First-principles data

ordered Hf0.5Ti0.5VN in Pm | r2SCAN meta-GGA (remark: doubtful: the cell's symmetry or starting geometry may have kept it from a lower structure) | V-site bond length averaged over the 3 nearest neighbours: 2.011 Å